According to ωB97M-V//ωB97X-D3(BJ), gaseous TaF3(OtBu) (name: (tert-butoxo)trifluorotantalum) (remark: not checked against measurements) has an adiabatic ionization energy of 6.34 eV. According to B2GP-PLYP-D3(BJ)//ωB97X-D3(BJ), gaseous ZnMeBr (name: bromo(methyl)zinc) (remark: not checked against measurements) has an adiabatic ionization energy of 10.08 eV, an adiabatic electron affinity of 0.23 eV and an anion vertical detachment energy of 1.29 eV. At the PBE0-D3(BJ)//ωB97X-D3(BJ) level, gaseous Mn(CO)5 (name: pentacarbonylmanganese) shows an adiabatic ionization energy of 7.58 eV. According to B2GP-PLYP-D3(BJ)//ωB97X-D3(BJ), gaseous InCl2(NC4H8) (name: dichloro(pyrrolidino)indium) (remark: not checked against measurements; the ion is at best metastable) has an adiabatic ionization energy of 7.77 eV. According to ωB97M-V//ωB97X-D3(BJ), gaseous COBr (name: bromooxocarbon) has an adiabatic ionization energy of 8.33 eV. At the ωB97M-V//ωB97X-D3(BJ) level, gaseous TaF4(NHMe2) (name: (dimethylamine)tetrafluorotantalum) (remark: not checked against measurements) shows an adiabatic ionization energy of 6.26 eV. At the PBE0-D3(BJ)//ωB97X-D3(BJ) level, gaseous ZrI2 (name: zirconium diiodide) (remark: not checked against measurements) shows an adiabatic ionization energy of 6.98 eV. At the CCSD(T)//ωB97X-D3(BJ) level, gaseous GaO2 (name: gallium dioxide) (remark: not checked against measurements; a ground state's spin is unsure) shows an adiabatic ionization energy of 10.59 eV.